Computed values

Crystal, Space group, Case, Functional, Remark, Result
low quartz (silica), -, "substitutional nitrogen impurity at the oxygen site neighboring a substitutional carbon impurity at the silicon site, charge 0, spin 1/2, about C1 symmetry, nucleus: O with 1 C at 1.39 Å and 1 Si at 1.64 Å, 2.26 Å from the atom with the most spin", HSE06, -, ¹⁷O hyperfine coupling (A_xx + A_yy + A_zz)/3 -31.0 MHz; ¹⁷O anisotropic hfi parameter (A∥ − a)/2 -9.83 MHz; e²qQ/h for ¹⁷O -10.3 MHz; asymmetry parameter η 0.17; Voronoi spin population of the atom 0.052 electrons; spin-up minus spin-down s occupation in the atom's PAW sphere 0.004 electrons
baddeleyite-type hafnium oxide, -, "hydrogen interstitial neighboring a substitutional tin impurity at the hafnium site, charge 0, spin 1/2, about C1 symmetry, nucleus: O with 1 H at 0.97 Å, 2 Hf at 2.14 to 2.24 Å and 1 Sn at 2.29 Å, 2.29 Å from the atom with the most spin", HSE06, this charge is never the stable one, ¹⁷O hyperfine coupling (A_xx + A_yy + A_zz)/3 -81.4 MHz; ¹⁷O anisotropic hfi parameter (A∥ − a)/2 -8.70 MHz; e²qQ/h for ¹⁷O -6.39 MHz; asymmetry parameter η 0.24; Voronoi spin population of the atom 0.062 electrons; spin-up minus spin-down s occupation in the atom's PAW sphere 0.009 electrons
monoclinic ZrO2, P21/c, "vacancy of O, charge +1, spin 1/2, on the O site with 3 Zr at a mean 2.09 Å, about C1 symmetry, nucleus: O with 3 Zr at 2.04 to 2.19 Å, 3.78 Å from the atom with the most spin", DD-PBE0 on HSE06 geometries, -, ¹⁷O hyperfine coupling (A_xx + A_yy + A_zz)/3 -5.49 MHz; ¹⁷O anisotropic hfi parameter (A∥ − a)/2 -1.35 MHz; e²qQ/h for ¹⁷O 0.95 MHz; Voronoi spin population of the atom 0.033 electrons
alpha-alumina, R3̄c, "hydrogen interstitial neighboring a substitutional magnesium impurity at the aluminum site, charge -1, spin 1/2, about C3 symmetry, nucleus: O with 3 Al at 1.82 to 1.91 Å and 1 Mg at 1.99 Å, 2.1 Å from the atom with the most spin, mean of 3 alike", HSE06, this charge is never the stable one, ¹⁷O hyperfine coupling (A_xx + A_yy + A_zz)/3 -32.8 MHz; ¹⁷O anisotropic hfi parameter (A∥ − a)/2 -8.20 MHz; Voronoi spin population of the atom 0.044 electrons; spin-up minus spin-down s occupation in the atom's PAW sphere 0.004 electrons; spin-up minus spin-down p occupation in the atom's PAW sphere 0.036 electrons
HZO, Pc, "substitutional lanthanum impurity at the hafnium site, polar orthorhombic phase, Hf and Zr in alternate (001) planes, charge +2, spin 3/2, about C1 symmetry, nucleus: O with 2 Zr at 2.09 to 2.34 Å, 1 Hf at 2.20 Å and 1 O at 2.25 Å, 2.78 Å from the atom with the most spin", HSE06, "a lower, rearranged state exists; the defect's images may have set the spin's place", ¹⁷O hyperfine coupling (A_xx + A_yy + A_zz)/3 -18.1 MHz; ¹⁷O anisotropic hfi parameter (A∥ − a)/2 -27.5 MHz; e²qQ/h for ¹⁷O -8.60 MHz; asymmetry parameter η 0.24; Voronoi spin population of the atom 0.518 electrons; spin-up minus spin-down s occupation in the atom's PAW sphere 0.010 electrons
IGZO, P2/m, "substitutional technetium impurity at the gallium site, Ga and Zn ordered in rows, charge +2, spin 1, about Cs symmetry, nucleus: O with 1 Tc at 1.83 Å, 1 Ga at 2.01 Å and 1 Zn at 2.11 Å, 1.83 Å from the atom with the most spin, mean of 2 alike", PBEsol on HSE06 geometries, -, ¹⁷O hyperfine coupling (A_xx + A_yy + A_zz)/3 -2.20 MHz; ¹⁷O anisotropic hfi parameter (A∥ − a)/2 -9.96 MHz; e²qQ/h for ¹⁷O 5.58 MHz; Voronoi spin population of the atom 0.120 electrons
zincite (zinc oxide), -, "substitutional copper impurity at the zinc site, charge +1, spin 1, about C1 symmetry, nucleus: O with 1 Cu at 1.88 Å and 3 Zn at 2.00 to 2.05 Å, 1.88 Å from the atom with the most spin", HSE06, -, ¹⁷O hyperfine coupling (A_xx + A_yy + A_zz)/3 -17.4 MHz; ¹⁷O anisotropic hfi parameter (A∥ − a)/2 -14.1 MHz; e²qQ/h for ¹⁷O -3.40 MHz; asymmetry parameter η 0.17; Voronoi spin population of the atom 0.207 electrons; spin-up minus spin-down s occupation in the atom's PAW sphere 0.006 electrons